Task: estimate the MACE-MPA-0+D3(BJ) (machine-learned potential) result for rhombohedral AsCuSSi (R3m).
Answer: shear modulus (Hill average) 31.81 GPa, Young's modulus (Hill average) 84.92 GPa, elastic constant C11 134.4 GPa, elastic constant C12 68.11 GPa, elastic constant C13 51.55 GPa and elastic constant C33 159.8 GPa

Task: estimate the PET-MAD-S 1.6 (machine-learned potential) result for HfAgGe2 (P4/nmm).
Answer: shear modulus (Hill average) 55.89 GPa, Young's modulus (Hill average) 144.6 GPa, elastic constant C11 195.7 GPa, elastic constant C12 119.5 GPa, elastic constant C13 71.18 GPa and elastic constant C33 158.0 GPa

Task: estimate the SevenNet-0 (machine-learned potential) result for Cr2Fe3Sn3 (Pmmm).
Answer: shear modulus (Hill average) 28.97 GPa, Young's modulus (Hill average) 78.92 GPa, Poisson's ratio (Hill average) 0.362, longitudinal speed of sound in a polycrystal 3.975 km/s, transverse speed of sound in a polycrystal 1.849 km/s and elastic Debye temperature 249.3 K

Q: What does MACE-MPA-0 (machine-learned potential) give for MnCo2Ni9 (P4/mmm) (at 4 GPa)?
A: The shear modulus (Hill average) is 108.8 GPa, the Young's modulus (Hill average) is 281.0 GPa, the elastic constant C11 is 321.0 GPa, the elastic constant C12 is 179.5 GPa, the elastic constant C13 is 174.3 GPa and the elastic constant C33 is 318.4 GPa.